Calculated properties

Within r2SCAN+D3(BJ)-ATM, Si substituting for Ga in Ga2Te3 [I41md] (1 in 12) (remark: doubtful: it includes the strain energy of another functional's geometry) is found to have an energy of substitution of 1.7 eV.
In substituting for Sn in Zn2SnGeAs4 [I-4] (1 in 5) was studied in OFR2 (remark: doubtful: it includes the strain energy of another functional's geometry), where its energy of substitution equals 0.0 eV.
Within HSE06, Gd substituting for Ca in Ca2Ru2O7 [I41/amd] (1 in 8) (remark: doubtful: it includes the strain energy of another functional's geometry) is found to have an energy of substitution of -10.7 eV.
Within r2SCAN, the point defect Mg_Pd in MoSi2-type Ti₂Pd [I4/mmm] (1 in 9) (remark: doubtful) is found to have an energy of substitution of 1.9 eV.
Within PBEsol, Cl substituting for S (site 1 of 3) in La3CrAlS7 [P63] (1 in 14) is found to have an energy of substitution of 0.4 eV.
Within HSE06, the point defect Ti_Sn in monoclinic BaLa₂SnO₆ [P2₁/c] (1 in 4) is found to have an energy of substitution of -4.5 eV.
Within HSE06, Al substituting for Ga in YCoGa [P31m] (1 in 9) (remark: doubtful: the cells may differ in a second way, such as a distortion that only some of them made, so their differences needn't come from the stated change) is found to have an energy of substitution of -0.3 eV.
Within HSE06, the point defect O_N in tetragonal ScZr₄N₄ [I4/m] (1 in 16) is found to have an energy of substitution of -1.3 eV.
The point defect Ti_Ta in cubic K₂TaRuO₆ [Fm3̄m] (1 in 4) was studied in LDA (remark: not the ground state; doubtful: it includes the strain energy of another functional's geometry), where its energy of substitution equals 0.9 eV.
Within PET-OMat-S (machine-learned potential), the point defect Mn_Ti (site 2 of 2) in hexagonal Ti₂Ir₃Rh₃ [P6̄m2] (1 in 6) is found to have an energy of substitution of 2.0 eV.
Within vdW-DF-C09, the point defect Fe_Cr in tetragonal BaCrS₂ [P4/nmm] (1 in 8) (remark: doubtful: it includes the strain energy of another functional's geometry) is found to have an energy of substitution of 0.5 eV.
The point defect Zn_Hg in tetragonal Cu₂HgSnS₄ [I4̄2m] (1 in 4) was studied in PET-OMAD-S (machine-learned potential), where its energy of substitution equals -1.2 eV.
Within rVV10, Sr substituting for La (next to 8 Ge and 4 Pt) in La2PtGe3 [Pmm2] (1 in 8) (remark: doubtful: it includes the strain energy of another functional's geometry) is found to have an energy of substitution of 0.5 eV.
Within rev-vdW-DF2, Au substituting for Ge in chalcopyrite CdGeP2 [I-42d] (1 in 10) (remark: doubtful: it includes the strain energy of another functional's geometry) is found to have an energy of substitution of 1.8 eV.
The point defect Sb_S (4-fold site) in monoclinic Ba₂Cu₃VS₆ [C2/c] (1 in 12) was studied in r2SCAN, where its energy of substitution equals 2.4 eV.
The point defect C_N (4-fold site) in tetragonal Ta₄N₅ [I4/m] (1 in 20) was studied in MACE-MPA-0 (machine-learned potential), where its energy of substitution equals 1.3 eV.